## H-terminated Ge(100)-(2×1) (one H per dimer atom), ordered monolayer of the alkyne C10H18 (Ge-H* + R-C≡CH → Ge-CH=CHR*, R = octyl), packing density 3.13 molecules/nm², 1 per supercell
BEEF-vdW on rev-vdW-DF2 geometries results
remark: this kind of calculation missed its lab check; such changes were mostly too negative
WF shift vs. uncoated substrate (flat-band vacuum-level step): -0.79 eV

## wurtzite InN (space group P6_3mc, #186), Mg_In, charge state -1, free-carrier scattering neglected, defect concentration 1 × 10²⁰ cm⁻³, T = 300 K, RTA
PBEsol (partly with r2SCAN force constants) + T-matrix and Boltzmann transport results
remark: the same calculation in r2SCAN missed its lab check on dopants that give free carriers; the defect's scattering is probably a little low; the host's gap nearly or wholly closes in this functional
frequency at which the cumulative κL reaches 50% of its total: 1.7 THz
phonon MFP at 50% thermal conductivity accumulation: 360 nm

## CoAl (space group Pm-3m), free-standing 2.99 nm thick (110) film, 15 atomic layers
RPBE on rescaled PBEsol geometries results
remark: not checked against measurements
per-atom excess energy E_exc vs. bulk (0 K): 0.095 eV atom⁻¹
excess energy per unit nominal surface area at 0 K: 1.96 J m-2

## a free-standing (100) film of 6 cation layers cut from non-polar orthorhombic (Pbcn) HfO2, indexed on a 4.9 × 5.7 × 5.2 Å cell, with 1 × (O replaced by NH) on each face per 30 Å² cell
r2SCAN+rVV10 results
remark: not checked against measurements
average metal–OH bond length of surface μ_1-OH: 1.97 Å
average net charge from Bader analysis of surface OH coordinated to 1 metal center: -0.66 e

## single Cu atom on freestanding h-BN monolayer with a 21.8° tilt grain boundary of pentagon-heptagon (5-7) pairs containing B-B bonds
r2SCAN+rVV10 results
remark: this method missed its lab check
binding strength at the deepest site, measured from the isolated atom (positive if bound): 1.20 eV
transition-state energy for penetration relative to the free atom: 1.99 eV
most favorable site energy measured from bulk copper: 2.94 eV
transition-state energy for passing through the sheet, relative to bulk Cu: 6.13 eV
energy at the most stable site relative to an adatom on the pristine sheet: -0.62 eV
transition-state energy for passing through the sheet, relative to an adatom on the pristine sheet: 2.57 eV

## an isolated pair of neutral Ga and As atoms, lowest electronic state found, the interaction energy over the bare nuclei's repulsion
scalar-relativistic r2SCAN results
remark: not checked against measurements
screening function at an interatomic distance of 2 Å: -0.000171
screening function at an interatomic distance of 2.2 Å: -0.000288

## Al2O3 on the In-terminated InAs(001) surface, O atom (bonded to 4 Al at 1.78 to 2.28 Å; 3.1 Å into the amorphous Al2O3 from the interface) in a stack
r2SCAN ΔSCF on HSE06 geometries results
remark: atoms' shifts narrowly missed their lab check; one small model of the interface
ΔBE(O 1s) vs. the amorphous Al2O3 interior mean: -0.55 eV

## ZrSi2 (space group Cmcm, #63), Si_i
RPBE + dilute-defect thermodynamics results
remark: not checked against measurements
effective E_f of the defect in stoichiometric material at low T: 2.83 eV